Simulation summary

At the HSE06 hybrid DFT level, 2H delafossite AgAlO2 (+2.4% equibiaxial strain in (11-20)) shows a strain perpendicular to the (11-20) plane of -1.064 %.

According to r2SCAN meta-GGA, TiSn3S8 [R-3m, #166] (-2% equibiaxial strain in (11-20)) has a strain perpendicular to the (11-20) plane of 1.258 %.

According to HSE06 hybrid DFT, Ga4AlInN6 [R3, #146] (-1% equibiaxial strain in (11-20)) has a strain perpendicular to the (11-20) plane of 0.661 %.

At the HSE06 hybrid DFT level, LiNbO3-type ZnSnO3 [R3c, #161] (+0.75% equibiaxial strain in (11-20)) shows a strain perpendicular to the (11-20) plane of -0.622 %.

At the DFT (PBEsol) level, Ce2O3 [P-3m1] (-1.5% biaxial strain in the (11-20) plane) shows a strain perpendicular to the (11-20) plane of 1.481 %.

At the r2SCAN meta-GGA level, Ti2AlN MAX phase (-0.75% equibiaxial strain in (11-20)) shows a strain perpendicular to the (11-20) plane of 0.384 %.

According to HSE06 hybrid DFT, NaCaLuH6 [P-6] (+0.8% biaxial strain in the (11-20) plane) has a strain perpendicular to the (11-20) plane of -0.417 %.

According to r2SCAN meta-GGA, FeMg6Ge2 [P-62m, #189] (-1.5% equibiaxial strain in (11-20)) has a strain perpendicular to the (11-20) plane of 0.902 %.

At the r2SCAN meta-GGA level, InAlWO6 [P-31c, #163] (-2.4% equibiaxial strain in (11-20)) shows a strain perpendicular to the (11-20) plane of 1.846 %.

At the r²SCAN+rVV10 level, HfZrSnTe6 [P3m1, #156] (+1.6% equibiaxial strain in (11-20)) shows a strain perpendicular to the (11-20) plane of -0.650 %.

At the r2SCAN meta-GGA level, CuZnAs [P6_3mc, #186] (-3% equibiaxial strain in (11-20)) shows a strain perpendicular to the (11-20) plane of 2.249 %.

According to r2SCAN meta-GGA, Ba4Pt2AuZn [P-6m2] (+1.6% biaxial strain in the (11-20) plane) has a strain perpendicular to the (11-20) plane of -1.259 %.

At the HSE06 hybrid DFT level, SrO [P6_3/mmc, #194] (-2% equibiaxial strain in (11-20)) shows a strain perpendicular to the (11-20) plane of 1.355 %.

At the HSE06 hybrid DFT level, Pb5SnSe6 [P-3m1] (+2% biaxial strain in the (11-20) plane) shows a strain perpendicular to the (11-20) plane of -1.385 %.

According to DFT (PBEsol), Ga2Al4AsBi5 [P3m1] (-2% biaxial strain in the (11-20) plane) has a strain perpendicular to the (11-20) plane of 1.542 %.

According to r2SCAN meta-GGA, ZrMo2SiC4 [P3m1, #156] (-0.5% equibiaxial strain in (11-20)) has a strain perpendicular to the (11-20) plane of 0.457 %.

According to DFT (PBEsol), Fe5Ge [P-3m1, #164] (-0.5% equibiaxial strain in (11-20)) has a strain perpendicular to the (11-20) plane of 0.361 %.

According to r2SCAN meta-GGA, Cu6Hf2TaAs6 [P-31m, #162] (-3% equibiaxial strain in (11-20)) has a strain perpendicular to the (11-20) plane of 3.211 %.

At the r2SCAN meta-GGA level, TaW4MoN6 [P-6m2, #187] (+3% equibiaxial strain in (11-20)) shows a strain perpendicular to the (11-20) plane of -1.802 %.

According to HSE06 hybrid DFT, 87R-SiC [R3m] (-1.2% biaxial strain in the (11-20) plane) has a strain perpendicular to the (11-20) plane of 0.437 %.

At the HSE06 hybrid DFT level, Al2TeO6 [P-31m, #162] (-3% equibiaxial strain in (11-20)) shows a strain perpendicular to the (11-20) plane of 2.013 %.

At the r2SCAN meta-GGA level, Ga6Al2P5Sb3 [R3m, #160] (+0.8% equibiaxial strain in (11-20)) shows a strain perpendicular to the (11-20) plane of -0.454 %.

According to r2SCAN meta-GGA, Ni4Cu5Sn3 [P3m1, #156] (+0.5% equibiaxial strain in (11-20)) has a strain perpendicular to the (11-20) plane of -0.486 %.

According to HSE06 hybrid DFT, Na4LiI5 [R-3m, #166] (+1% equibiaxial strain in (11-20)) has a strain perpendicular to the (11-20) plane of -0.831 %.

According to r2SCAN meta-GGA, Al4N2PAs [R3m, #160] (+2.4% equibiaxial strain in (11-20)) has a strain perpendicular to the (11-20) plane of -1.455 %.

According to HSE06 hybrid DFT, Mg7S2Se2Te3 [R3m] (-2.25% biaxial strain in the (11-20) plane) has a strain perpendicular to the (11-20) plane of 2.155 %.

At the r2SCAN meta-GGA level, trigonal BaSi2 (+1.5% equibiaxial strain in (11-20)) shows a strain perpendicular to the (11-20) plane of -0.681 %.

According to HSE06 hybrid DFT, RbY2TlSe4 [P-6m2, #187] (+2% equibiaxial strain in (11-20)) has a strain perpendicular to the (11-20) plane of -1.170 %.

According to r2SCAN meta-GGA, IrO3 [R-3c, #167] (-1% equibiaxial strain in (11-20)) has a strain perpendicular to the (11-20) plane of 0.445 %.

According to r2SCAN meta-GGA, W2C [P-31m] (+2% biaxial strain in the (11-20) plane) has a strain perpendicular to the (11-20) plane of -1.670 %.

At the r2SCAN meta-GGA level, SrIr2In9 [P6/mmm] (+2.4% biaxial strain in the (11-20) plane) shows a strain perpendicular to the (11-20) plane of -2.014 %.

According to DFT (PBEsol), FeCo9Pt2 [P3m1, #156] (+2% equibiaxial strain in (11-20)) has a strain perpendicular to the (11-20) plane of -1.378 %.